First-principles data

With r2SCAN meta-GGA, we obtain for interstitial F in a non-crystalline In-Ga-Zn mixed oxide (In:Ga:Zn = 3:1:1 by moles of metal) (site occupied as fluoride at defect charge -1, F bound 2.13 Å from Ga and 2.13 Å from In, electron chemical potential at the CBM, ½F2 reference state) (remark: a learned potential made the glass; not checked against measurements; one site in one model) an E_f (q = -1) of -2.46 eV.
Calculations on N on O's site in amorphous In-Ga oxide (In:Ga = 1:2) (at an O site originally bonded to Ga at 1.79 Å, Ga at 1.83 Å, Fermi level at the conduction band minimum, against ½N2 and ½O2) with HISS (remark: a learned potential made the glass; not checked against measurements, and a related check on crystals missed; one site in one model) yield an E_f (q = +1) of 5.78 eV and an E_f (q = -1) of 3.39 eV.
Calculations on C2 adsorbed on Ru(0001) precovered with 3.9 CN per nm² (1.02 nm² cell) with rev-vdW-DF2 (remark: this method missed its lab check on clean surfaces) yield a reaction energy of formation from gaseous CH4 and gaseous H2 of 3.63 eV and an adsorption energy relative to that on the clean surface (positive = destabilized) of 0.68 eV.
With r²SCAN+rVV10//rev-vdW-DF2, we obtain for MeCp adsorbed on Rh(111) (remark: the same calculation in rev-vdW-DF2 missed its lab check; the slab's lower magnetic state isn't used) a reaction energy of formation from gaseous CH4 and gaseous H2 of 4.52 eV.
Calculations on atomic H adsorbed on Ni-terminated δ-Ni2Si(100) (axes b < a < c) with rev-vdW-DF2 (remark: this method missed its lab check) yield a formation energy E_f with respect to gaseous H2 of -0.27 eV.
With HSE06 (relaxed in HSE06), we obtain for O at an interstitial site in low-density amorphous InGaZnO4, ρ = 5.24 g cm⁻³ (site average, E_F at the conduction-band edge, referenced to ½O2) (remark: a learned potential made the glass; not checked against measurements, and a related check on crystals missed) an E_f (q = 0) of 0.92 eV, an E_f (q = -1) of 0.17 eV and an E_f (q = -2) of -1.26 eV.
With RPBE//rev-vdW-DF2, we obtain for CH2CHC adsorbate on NiSi2(111), Si-terminated (remark: the same calculation in rev-vdW-DF2 missed its lab check) a reaction energy of formation from gaseous CH4 and gaseous H2 of 4.53 eV.
With optB88-vdW//rev-vdW-DF2, we obtain for the AlBr2 adsorbate on Mo(111) (remark: the same calculation in rev-vdW-DF2 missed its lab check; some starts fell apart, so it may be short-lived) a formation energy relative to Al(s), HBr(g) and H2(g) of -5.31 eV.
With rev-vdW-DF2, we obtain for the CCCHCHCHCHCHCO adsorbate on Cu(111) (remark: this method missed its lab check) a formation energy (gas-phase references: CH4, H2O, H2) of 11.89 eV.
With r2SCAN meta-GGA, we obtain for N on O's site in amorphous In-Zn oxide (In:Zn = 1:2) (at an O site originally bonded to Zn at 2.00 Å, In at 2.08 Å, Zn at 2.09 Å, In at 2.09 Å, Fermi level at the conduction band minimum, against ½N2 and ½O2) (remark: a learned potential made the glass; not checked against measurements, and a related check on crystals missed; one site in one model; may include the glass's own relaxation) an E_f (q = +1) of 4.66 eV and an E_f (q = -1) of 4.30 eV.
With optB88-vdW//rev-vdW-DF2, we obtain for Al(C2H5)2Cp adsorbed on Al/Rh-terminated RhAl(110) (remark: the same calculation in rev-vdW-DF2 missed its lab check) a formation energy (against Al(C2H5)2Cp(g)) of -2.34 eV and a formation energy relative to Al(s), CH4(g) and H2(g) of 6.08 eV.
With HSE06 hybrid DFT, we obtain for (O2)_i in amorphous In–Ga–Zn–O (In:Ga:Zn = 10:1:1) (at a site beside a void where it rests at charge 0 as a triplet O2 molecule, with O bonded to In at 2.61 Å, and O bonded to Zn at 2.40 Å, Fermi level at the conduction band minimum, against O2 gas) (remark: a learned potential made the glass; not checked against measurements, and a related check on crystals missed; without dispersion; one site in one model) an E_f (q = 0) of 1.71 eV, an E_f (q = -1) of 1.17 eV and an E_f (q = -2) of 0.77 eV.
Calculations on TaCl adsorbed on Al-terminated Al3Ta(110) with optB88-vdW//rev-vdW-DF2 (remark: the same calculation in rev-vdW-DF2 missed its lab check) yield a formation energy relative to Ta(s), HCl(g) and H2(g) of -0.32 eV.
Calculations on an N vacancy near the interface of SiO2 on Si3N4 (0.7 Å into the amorphous Si3N4 from interface 1, at a site bonded to 3 Si, Fermi level at the VBM of amorphous Si3N4, against N2 molecules) with HISS (remark: one site in one model; not checked against measurements) yield an E_f (q = 0) of 5.14 eV and an E_f (q = -1) of 8.52 eV.
Calculations on SiClI2 bound to the silicon-terminated (10-11) face of hexagonal-phase MoSi2 with optB88-vdW//rev-vdW-DF2 (remark: the same calculation in rev-vdW-DF2 missed its lab check; the surface itself rearranges; some starts fell apart, so it may be short-lived) yield an E_f (vs. HCl(g), SiH4(g), HI(g), H2(g)) of -3.45 eV.
Calculations on interstitial Cl in a non-crystalline In-Ga-Zn mixed oxide (In:Ga:Zn = 1:3:6 by moles of metal) (site average, E_F at the conduction-band edge, referenced to ½Cl2) with r2SCAN meta-GGA (remark: a learned potential made the glass; not checked against measurements) yield an E_f (q = -1) of -1.24 eV.
With r²SCAN+rVV10//rev-vdW-DF2, we obtain for SiCl2SiCl3 on Si-terminated TiSi(210) (b < c < a setting) (remark: the same calculation in rev-vdW-DF2 missed its lab check) a formation energy (gas-phase references: HCl, SiH4, H2) of -6.11 eV.
Calculations on Ru(CH3C(O)CC(CH3)O)(acac) adsorbed on Ru/Si-terminated CsCl-type RuSi(110) (acac: acetylacetonate) with rev-vdW-DF2 (remark: this method missed its lab check) yield a formation energy referenced to solid Ru and gas-phase CH4, H2O and H2 of 10.22 eV.
Calculations on O interstitial in amorphous In-Ga-O (In:Ga = 2:1) (peroxo site (q = 0 geometry), O(1)–In 2.15/2.15 Å, O(2)–Ga 1.93 Å, O(2)–In 2.30 Å, E_F = E_CBM, vs. ½O2) with DD-PBE0 (remark: a learned potential made the glass; not checked against measurements, and a related check on crystals missed; one site in one model) yield an E_f (q = 0) of 1.17 eV and an E_f (q = -2) of -0.53 eV.
Calculations on a neutral missing Nb atom in Nb4N3 (No. 139) (chemical-potential range limited by precipitation of the pure elements or by vacancies forming spontaneously, without other compounds as competing phases) with optB86b-vdW on r²SCAN geometries (remark: not checked against measurements) yield a defect formation energy (Nb-rich) of 2.05 eV and a defect formation energy (N-rich) of 0.04 eV.
With rev-vdW-DF2, we obtain for Ni(tmeda)Cl adsorbed on Ni/Si-terminated NiSi(111) (tmeda: tetramethylethylenediamine) (remark: this method missed its lab check) an energy of formation from Ni(s), CH4(g), NH3(g), HCl(g) and H2(g) of 2.32 eV.
With optB88-vdW//rev-vdW-DF2, we obtain for cyclic CH2CHCHCHCHCH adsorbed on Si-terminated Mo5Si3(110) (remark: the same calculation in rev-vdW-DF2 missed its lab check) a reaction energy of formation from gaseous CH4 and gaseous H2 of 5.41 eV.
Calculations on interstitial O in a non-crystalline In-Ga-Zn mixed oxide (In:Ga:Zn = 4:1:1 by moles of metal) (at a site where it rests at charge 0 as a peroxide ion, with O bonded to Zn at 2.08 Å, In at 2.16 Å, and O bonded to In at 2.18 Å, In at 2.31 Å, Zn at 2.36 Å, Fermi level at the conduction band minimum, against ½O2) with HISS (remark: a learned potential made the glass; not checked against measurements, and a related check on crystals missed; a single hole may be bound too weakly; one site in one model) yield an E_f (q = -1) of 0.13 eV.
Calculations on SiClCH3 adsorbed on Si-terminated IrSi(011) (axes b < a < c) with r²SCAN+rVV10//rev-vdW-DF2 (remark: the same calculation in rev-vdW-DF2 missed its lab check; some starts fell apart, so it may be short-lived) yield an E_f (vs. CH4(g), SiH4(g), HCl(g), H2(g)) of -2.47 eV.